We ran rev-vdW-DF2 on SiFCH3* → CH3* + SiF* on Si-terminated RhSi(011) (MnP type, lattice parameters b < a < c) (remark: not checked against measurements) and found that its reaction energy (each species adsorbed separately) is 0.12 eV.

When a free-standing (001) film of 6 cation layers cut from polar orthorhombic (Pca21) Hf0.5Zr0.5O2 (polar axis c, Hf and Zr in alternate planes, at -1.5% biaxial strain, with 1 × (OH⁻ added on the positive face and H⁺ added on the negative face) per 26 Å² cell) is calculated with r²SCAN+rVV10 (remark: not checked against measurements), the mean bond length of O bound to 2 cations (at the polarization's negative face) is 2.00 Å, the mean Bader charge of O bound to 2 cations (at the polarization's negative face) is -1.24 e, the mean bond length of O bound to 3 cations (at the polarization's negative face) is 2.15 Å, the mean Bader charge of O bound to 3 cations (at the polarization's negative face) is -1.35 e, the mean bond length of OH bound to 2 cations (at the polarization's negative face) is 2.18 Å and the mean Bader charge of OH bound to 2 cations (at the polarization's negative face) is -0.68 e.